{"formula": "Cu2RbTaTe4", "sg": "#40", "xc": "r2SCAN+rVV10", "G [GPa]": 9, "Young's modulus [GPa]": 25}
{"formula": "Cs2I6KLu", "sg": "#225", "xc": "r2SCAN+rVV10", "G [GPa]": 6, "Young's modulus [GPa]": 15}